Simulation summary

* CH3O overlayer on CoAl(110) with both Al and Co exposed, slab cell with a surface area of 0.91 nm²: rev-vdW-DF2 (remark: not checked against measurements) mean formation energy per adsorbate (1.1 per nm², against CH4(g), H2O(g) and H2(g)) 0.02 eV, mean formation energy per adsorbate (2.2 per nm², against CH4(g), H2O(g) and H2(g)) 0.00 eV, mean formation energy per adsorbate (4.4 per nm², against CH4(g), H2O(g) and H2(g)) 0.04 eV, mean formation energy per adsorbate (6.6 per nm², against CH4(g), H2O(g) and H2(g)) 0.14 eV, mean formation energy per adsorbate (7.7 per nm², against CH4(g), H2O(g) and H2(g)) 0.18 eV, mean formation energy per adsorbate (8.8 per nm², against CH4(g), H2O(g) and H2(g)) 0.24 eV
* an adlayer of Al(CH3) on W(110), 1.14 nm² cell: rev-vdW-DF2 (remark: not checked against measurements; lies above a mixture of thinner and denser layers in rev-vdW-DF2) mean formation energy per adsorbate (3.5 per nm², against Al(s), CH4(g) and H2(g)) -0.95 eV
* atomic Si adlayer on Ir(211), slab cell with a surface area of 1.09 nm²: rev-vdW-DF2 mean formation energy per adsorbate (0.9 per nm², against SiH4(g) and H2(g)) -2.46 eV, mean formation energy per adsorbate (3.7 per nm², against SiH4(g) and H2(g)) -2.27 eV, mean formation energy per adsorbate (5.5 per nm², against SiH4(g) and H2(g)) -2.01 eV, mean formation energy per adsorbate (7.3 per nm², against SiH4(g) and H2(g)) -1.82 eV, mean formation energy per adsorbate (9.1 per nm², against SiH4(g) and H2(g)) -1.66 eV, mean formation energy per adsorbate (11.0 per nm², against SiH4(g) and H2(g)) -1.51 eV
* Pt adatoms on the Si-terminated (011) surface of PtSi (axes b < a < c), slab cell with a surface area of 1.58 nm²: optB88-vdW//rev-vdW-DF2 (remark: not checked against measurements; the surface itself rearranges; lies above a mixture of thinner and denser layers in rev-vdW-DF2; may be far too high, as forms that rebuild the surface were set aside) mean formation energy per adsorbate (7.6 per nm², against Pt(s)) 0.03 eV, mean formation energy per adsorbate (10.1 per nm², against Pt(s)) -0.07 eV
* adlayer of RuCp on Ru/Si-terminated CsCl-type RuSi(110), slab cell with a surface area of 0.97 nm²: rev-vdW-DF2 (remark: not checked against measurements; lies above a mixture of thinner and denser layers in rev-vdW-DF2) mean formation energy per adsorbate (2.1 per nm², against Ru(s), CH4(g) and H2(g)) 5.46 eV
* CN adlayer on the Si-terminated CoSi2(111) surface, slab cell with a surface area of 1.12 nm²: rev-vdW-DF2 (remark: not checked against measurements; at best metastable in rev-vdW-DF2) mean formation energy per adsorbate (9.9 per nm², against CH4(g), NH3(g) and H2(g)) 2.79 eV
* an adlayer of atomic Si on Mo(110), 1.12 nm² cell: RPBE//rev-vdW-DF2 mean formation energy per adsorbate (16.9 per nm², against SiH4(g) and H2(g)) -0.53 eV
* adlayer of TiCp on Si-terminated TiSi(210) (axes b < c < a), slab cell with a surface area of 0.97 nm²: r2SCAN+rVV10//rev-vdW-DF2 (remark: not checked against measurements) mean formation energy per adsorbate (1.0 per nm², against Ti(s), CH4(g) and H2(g)) 4.66 eV
* an adlayer of atomic I on Ni/Si-terminated NiSi(010) (axes b < a < c), 1.16 nm² cell: r2SCAN+rVV10//rev-vdW-DF2 (remark: not checked against measurements) mean formation energy per adsorbate (0.9 per nm², against I2(g)) -1.77 eV, mean formation energy per adsorbate (1.7 per nm², against I2(g)) -1.74 eV, mean formation energy per adsorbate (2.6 per nm², against I2(g)) -1.77 eV, mean formation energy per adsorbate (3.5 per nm², against I2(g)) -1.76 eV, mean formation energy per adsorbate (4.3 per nm², against I2(g)) -1.76 eV, mean formation energy per adsorbate (5.2 per nm², against I2(g)) -1.72 eV
* NH overlayer on TiN(100) with both N and Ti exposed, slab cell with a surface area of 1.07 nm²: r2SCAN+rVV10//rev-vdW-DF2 (remark: not checked against measurements) mean formation energy per adsorbate (0.9 per nm², against NH3(g) and H2(g)) 0.51 eV, mean formation energy per adsorbate (3.7 per nm², against NH3(g) and H2(g)) 0.62 eV
* an adlayer of SiH on Si-terminated Mo5Si3(110), 1.01 nm² cell: RPBE//rev-vdW-DF2 (remark: not checked against measurements; lies above a mixture of thinner and denser layers in rev-vdW-DF2) mean formation energy per adsorbate (4.0 per nm², against SiH4(g) and H2(g)) -0.16 eV
* adlayer of dmpd on Ru(10-15), 1.35 nm² cell, dmpd: 2,4-dimethylpentadienyl: r2SCAN+rVV10//rev-vdW-DF2 (remark: not checked against measurements) mean formation energy per adsorbate (0.7 per nm², against CH4(g) and H2(g)) 3.47 eV, mean formation energy per adsorbate (1.5 per nm², against CH4(g) and H2(g)) 3.72 eV, mean formation energy per adsorbate (2.2 per nm², against CH4(g) and H2(g)) 4.70 eV, mean formation energy per adsorbate (3.0 per nm², against CH4(g) and H2(g)) 5.34 eV